Q: What does hybrid DFT (HSE06) give for HfTa3O6 in R-3, rhombohedral?
A: The computed band gap is 2.08 eV.

Q: What does HSE06+D3 give for C16H4Cl4N4 in P-1, triclinic?
A: The computed band gap is 2.37 eV.

Task: estimate the DFT (PBEsol) result for CuIn4 in Im-3m, cubic.
Answer: computed band gap 0.00 eV

Task: estimate the optB86b-vdW result for TaNb2Cr4Mo in Pmmm.
Answer: computed band gap 0.00 eV

Task: estimate the hybrid DFT (HSE06) result for CdMnSn in P4/nmm, tetragonal (remark: not the ground state).
Answer: computed band gap 0.00 eV

Task: estimate the DFT (PBEsol) result for cubic AgTaO3.
Answer: computed band gap 1.60 eV

Task: estimate the HSEsol result for TaGeW2Si2 in Amm2.
Answer: computed band gap 0.00 eV

Task: estimate the hybrid DFT (HSE06) result for PbCdSnTe3 in P3m1, trigonal ((0001) plane strained biaxially by +2.4%).
Answer: computed band gap 0.45 eV

Task: estimate the MN12-SX result for LaAuO2 in Pnnm (+1.5% biaxial strain in the (010) plane).
Answer: computed band gap 3.55 eV

Task: estimate the HSE06+D3 result for ScTaS4 in P2/m, monoclinic ((100) plane strained biaxially by +1.6%).
Answer: computed band gap 0.93 eV

Task: estimate the AK13 result for Ga3Al4P6N in R3m, rhombohedral.
Answer: computed band gap 0.52 eV

Q: What does OFR2 give for VCu3 in P63/mmc, hexagonal?
A: The computed band gap is 0.00 eV.

Q: What does hybrid DFT (HSE06) give for LiAlO2 in P63/mmc (at 8 GPa)?
A: The computed band gap is 5.95 eV.

Task: estimate the hybrid DFT (HSE06) result for Ga3AlPAs3 in P3m1, trigonal.
Answer: computed band gap 1.70 eV

Q: What does DFT (LDA) give for K3TaSeTe3 in R3m, rhombohedral?
A: The computed band gap is 1.19 eV.

Task: estimate the hybrid DFT (HSE06) result for Pt2NiAg3 in C2/m, monoclinic.
Answer: computed band gap 0.00 eV

Task: estimate the DFT (PBEsol) result for Rb2InH5 in P4/mmm, tetragonal (at the lattice parameters of K2InH5).
Answer: computed band gap 1.14 eV

Q: What does DFT (r2SCAN) give for Ta3MoW2C3 in P3m1, trigonal?
A: The computed band gap is 0.00 eV.

Q: What does rev-vdW-DF2 give for ZrW2SeS5 in Cm, monoclinic?
A: The computed band gap is 0.00 eV.

Task: estimate the DFT (LDA) result for InSn2Sb3 in Cm.
Answer: computed band gap 0.00 eV

Task: estimate the HISS result for Pt3Au2Ga2 in R-3m.
Answer: computed band gap 0.00 eV

Q: What does DFT (PBEsol) give for Ba2SrLu4O9 in R32, rhombohedral (under 10 GPa pressure)?
A: The computed band gap is 3.06 eV.

Q: What does DFT (r2SCAN) give for ScInS2 in R-3m, rhombohedral?
A: The computed band gap is 0.63 eV.

Q: What does DFT (r2SCAN) give for Ti5CuAl4 in P4/mmm, tetragonal?
A: The computed band gap is 0.00 eV.